Simulation summary

crystal  symmetry  case  method  remark  ⁷³Ge hyperfine principal value A$_{1}$ (ordered by increasing magnitude) [MHz]  ⁷³Ge principal hyperfine coupling constant of intermediate magnitude [MHz]  largest-magnitude principal value of the ⁷³Ge hyperfine tensor [MHz]
diamond-cubic Ge  Fd-3m  Au on Ge's site, at the measured lattice, charge 0, spin 1/2, about Cs symmetry, nucleus: Ge with 4 Ge at 2.44 to 2.45 Å, 2.44 Å from the atom with the most spin, mean of 2 alike  HSE06 hybrid DFT  sensitive to the k-mesh; rough, as it's sensitive to the k-mesh; the isotropic part lacks core polarization  -3.58  -4.10  -11.0